- hexagonal BaSr2Au6 [P6/mmm, hexagonal], (10-10) facet, 14.2 Å film: r2SCAN E_vac − EF 3.49 eV
- orthorhombic KGa3 [F222, orthorhombic], Ga-site Al (Al_Ga) (5-fold site), 1 in 18: HSE06 (remark: doubtful: it includes the strain energy of another functional's geometry) ΔE_sub 0.26 eV
- MoSeTe [P63mc]: rev-vdW-DF2 K0 46 GPa
- B11 TiAu, Ti-site Cu (Cu_Ti), 1 in 16: r2SCAN+rVV10 density of states N(E) averaged over approximately EF ± 0.4 eV 0.641 states/eV per atom